Computed values

1. HfSTe, sheet: DFT (PBE) (remark: doubtful) ionization energy 4.75 eV
2. AgCuNiSn (Pm), (2+2) SL: DFT (PBE) volume 16.0 Å³/atom
3. Cu3RhN (Pm-3m): BLYP (remark: doubtful) density of states within about 0.4 eV of the Fermi level 0.706 states/eV per atom, spin polarisation near the Fermi level -17.39 %
4. TaNbCN (P321), (1+1) SL: DFT-LDA computed band gap 0.00 eV
5. ordered Al0.5In0.5GaNAs (Pmm2), (1+1) SL: DFT (PBEsol) formation energy -0.19 eV/atom
6. AgAuY2O4 (P-6m2): BLYP computed band gap 2.61 eV
7. Ge2NbSiC2Sn2 (P3m1), (2+2) SL: DFT (PBEsol) formation energy 0.55 eV/atom
8. B2NAs (R3m): GFN1-xTB (tight binding) computed band gap 0.00 eV